Simulation summary

According to MS0, SrPdAu4 in F-43m, No. 216 has an atomic volume of 19 A^3/atom.
According to r²SCAN, NbTa2C2 in R-3m, No. 166 (on the lattice of NbV2C2) has an average nearest-neighbor distance of 2.100 Å and an average nearest-neighbor distance at the 3-coordinate Ta site of 2.087 Å.